Computed values

When an O atom (neighbours Zn at 1.90 Å (which has 4 O), In at 2.08 Å (4 O), Zn at 2.16 Å (4 O), In at 2.23 Å (5 O); 3.98 Å from the defect) at an O vacancy (charge +2; the missing O was bonded to 3 In and 1 Zn; nearest metals In at 2.4 Å, In at 2.6 Å, Zn at 2.8 Å, In at 3.2 Å and Zn at 3.3 Å) in InGaZnO4 (amorphous, low density, 5.24 g/cm³) (broadening of 1 eV, energy axis shifted so the ZnO peak matches experiment) is calculated with r2SCAN with a full core hole (remark: such values missed their lab check; a learned potential made the glass; includes a lasting rearrangement of the glass), the oxygen K-edge photoabsorption onset (defined by σ reaching 0.25 Mb) is 531.51 eV, the centroid energy of the O K-edge absorption spectrum between 528 and 548 eV is 538.26 eV, the E_peak (O K-edge XAS, peak 1 of 3) is 533.5 eV, the photon energy of O K-edge absorption peak 2 of 3 is 537.1 eV and the oxygen K-edge NEXAFS peak position (3rd peak out of 3) is 544.3 eV.
When an In atom (neighbours O at 2.11, 2.18, 2.18, 2.39, 2.40 and 2.44 Å; nearest metal Zn at 3.06 Å; 2.57 Å from the defect) at an O vacancy (charge +2; the missing O was bonded to 2 In, 1 Ga and 1 Zn; nearest metals Ga at 2.1 Å, Zn at 2.4 Å, In at 2.4 Å, In at 2.6 Å and Ga at 3.2 Å) in amorphous In-Ga-Zn-O (In:Ga:Zn = 2:1:2) is calculated with r2SCAN ΔSCF (remark: not checked against measurements; a learned potential made the glass; without the cell's charged background, about 0.2 eV higher per unit of positive charge), the core-electron binding energy shift ΔCEBE of In 3d from the In mean in the defect-free film is 0.79 eV.